| Compound | Symmetry | Method | Volume [Å³/atom] |
|---|---|---|---|
| GeSi3 | R3m | CHGNet 0.3.0 (machine-learned potential) | 21.2 |
| TaNbP2 | Imm2 | rev-vdW-DF2 | 15.9 |